crystal & symmetry & system & method & remark & result \\
\hline
ordered Si$_{0.5}$Ge$_{0.5}$ & I-4m2, tetragonal & - & WC & - & density of states within about 0.2 eV of the Fermi energy 0.362 states/eV per atom; mean carrier speed at the Fermi energy 13.21 10⁵ m/s \\
ordered W$_{0.5}$Mo$_{0.5}$Ge$_{0.5}$Si$_{1.5}$ & P4mm, tetragonal & (001) biaxial strain, ε = -1% & r2SCAN & - & density of states within about 0.2 eV of the Fermi energy 0.091 states/eV per atom; elastic strain energy 4.393 meV atom⁻¹; average in-plane normal stress (+ tensile, − compressive) -5.117 GPa \\
Sc2PBr2Cl & Pmmm & +2% biaxial strain in the (010) plane & PW91 & - & density of states within about 0.2 eV of the Fermi energy 0.348 states/eV per atom \\
Si$_{2}$TaTi & P-6m2, hexagonal & [001] axis strained uniaxially by +2.4% & PBEsol & - & density of states within about 0.2 eV of the Fermi energy 0.466 states/eV per atom; mean carrier speed at the Fermi energy 5.945 10⁵ m/s \\
ordered Zr$_{0.5}$Ti$_{0.5}$SSe & - & atomically thin sheet & PBEsol & doubtful & density of states within about 0.2 eV of the Fermi energy 0.132 states/eV per atom \\
FePdRh$_{2}$ & P4mm, tetragonal & - & TPSS & - & density of states within about 0.2 eV of the Fermi energy 1.348 states/eV per atom; mean carrier speed at the Fermi energy 2.822 10⁵ m/s; spin polarization near the Fermi level -7.53 %; maximum site-projected spin moment 2.937 Bohr magnetons \\
Sn$_{2}$V & P6$_{4}$22, hexagonal & [0001] axis strained uniaxially by +2.4% & PBEsol & - & density of states within about 0.2 eV of the Fermi energy 0.681 states/eV per atom; spin polarization near the Fermi level 28.44 %; maximum site-projected spin moment 0.647 Bohr magnetons; elastic strain energy 5.895 meV atom⁻¹; tension-positive uniaxial stress 4.101 GPa \\
AsB$_{2}$N & P3m1, trigonal & - & r2SCAN & - & density of states within about 0.2 eV of the Fermi energy 0.158 states/eV per atom \\
HgNb2 & P63/mmc & on the lattice of MgNb2 & PBEsol & - & density of states within about 0.2 eV of the Fermi energy 0.566 states/eV per atom \\
CGe$_{2}$Si & P3m1, trigonal & (0001) biaxial strain, ε = -1.5% & LDA & doubtful & density of states within about 0.2 eV of the Fermi energy 0.196 states/eV per atom \\
Ga2AlInAs3Sb & Pmm2 & -1.5% biaxial strain in the (010) plane & PBE & - & density of states within about 0.2 eV of the Fermi energy 0.012 states/eV per atom \\
GeLuTi & P4/nmm, tetragonal & - & PBEsol & - & density of states within about 0.2 eV of the Fermi energy 0.854 states/eV per atom \\